Computed values

Calculations on Sn$_2$Te$_3$ in No. 166 with RPA@r²SCAN yield an energy of formation of -0.20 eV per atom.
Calculations on Bi$_2$In$_2$S$_5$O in No. 1 with GGA-PBEsol yield a bulk modulus of 60 GPa.
Calculations on BeHgS$_2$ in No. 160 with r²SCAN yield a lowest optical phonon at the zone centre (negative if imaginary) of 55.68 cm⁻¹.
With PET-OMat-S (machine-learned potential), we obtain for Sc$_2$RuPt in No. 123 an energy of formation of -0.94 eV per atom.
Calculations on B1 BaTe (+1.5% biaxial strain in the (110) plane) with rev-vdW-DF2 (remark: without LO-TO splitting) yield a top optical phonon of 95 cm⁻¹.
With SevenNet-0+D3(BJ) (machine-learned potential), we obtain for NaInRuH6 in P312 a volume of 10.6 Å³ per atom.
With LDA, we obtain for Ti$_2$Nb$_2$Ru in No. 139 a density of states within about 0.2 eV of the Fermi level of 1.038 states/eV per atom.
With GGA-PBEsol, we obtain for Al$_6$MoWCo$_4$ in No. 139 a density of states within about 0.4 eV of the Fermi level of 0.614 states/eV per atom, a spin polarisation near the Fermi level of 1.21 % and a largest spin moment on one atom of 0.067 μB.
Calculations on Hf$_2$ZrTiSe$_8$ in No. 156 with r²SCAN+D3(BJ) yield a density of 6.376 g/cm³, a mean distance to the nearest neighbour of 2.645 Å, a lattice constant a of 3.715 Å, a lattice constant c of 24.57 Å and a mean distance from the Ti site to its 6 nearest neighbours of 2.587 Å.
Calculations on double perovskite Ba$_2$InSbO$_6$ with GGA-PBEsol yield a volume of 14.1 Å³ per atom.
Calculations on CaSc2TiO6 in R-3 with r²SCAN (remark: without LO-TO splitting) yield a top optical phonon of 645 cm⁻¹.
With optB86b-vdW, we obtain for BeAg2SnTe4 in I-4 (remark: doubtful) a mean electron mass of 0.19 electron masses.
With r²SCAN+D3(BJ), we obtain for Zr$_6$Al$_3$CN$_2$ in No. 12 an energy of formation of -1.06 eV per atom.
Calculations on ZnTe (+4.5% shear strain between [110] and [001]) with GW (G₀W₀@PBEsol) yield a theoretical band gap of 1.96 eV. When unstrained ZnTe (zincblende, F-43m) is measured, the band gap is 2.28 eV (300 K).
With BEEF-vdW, we obtain for VW3 in I4/mmm a theoretical band gap of 0.00 eV.
Calculations on Ti$_3$S$_3$SeTe$_2$ in No. 157 with rev-vdW-DF2 yield a density of states within about 0.2 eV of the Fermi level of 0.388 states/eV per atom.
Calculations on ScZrZn$_6$ in No. 187 with HSE06 yield a density of states within about 0.2 eV of the Fermi level of 0.305 states/eV per atom.
Calculations on V2MoCu in P4/mmm with MS-B86bl yield a density of states within about 0.2 eV of the Fermi level of 1.013 states/eV per atom and a mean Fermi velocity of 2.717 10⁵ m/s.
Calculations on VGeO$_4$ in No. 82 (-2% uniaxial strain along [001]) with r²SCAN yield a largest spin moment on one atom of 0.797 μB, an energy relative to the unstrained cell of 0.922 meV/atom and a uniaxial stress, positive in tension of -0.804 GPa.
Calculations on ZnAg in No. 164 with r²SCAN yield a density of states within about 0.2 eV of the Fermi level of 0.264 states/eV per atom, a mean Fermi velocity of 10.38 10⁵ m/s, a Drude plasma energy (mean over directions) of 8.236 eV, a Drude plasma energy (in the basal plane) of 7.953 eV, a Drude plasma energy (along c) of 8.775 eV and a resistivity times mean free path, ρλ (mean over directions) of 9.528 10⁻¹⁶ Ω m².
Calculations on CoPd$_8$ in No. 139 with r²SCAN (remark: without LO-TO splitting) yield a top optical phonon of 210 cm⁻¹.
Calculations on NiRhAl$_3$ in No. 63 with GGA-PBEsol yield a density of states within about 0.4 eV of the Fermi level of 0.369 states/eV per atom, a shear modulus (Hill average) of 48.58 GPa, a Young's modulus (Hill average) of 132.6 GPa, a highest zone-centre vibration of the computed cell of 395.2 cm⁻¹, an energy of mixing from Ni2Al3 and Rh2Al3 in the I4/mmm structure of 12.67 meV/atom and a Poisson's ratio (Hill average) of 0.365.
With HSE06, we obtain for RbAgS in No. 194 a theoretical band gap of 1.34 eV.
With MACE-MPA-0 (machine-learned potential), we obtain for Au$_2$CdGeSe$_2$Te$_2$ in No. 42 (remark: without LO-TO splitting) a top optical phonon of 187 cm⁻¹.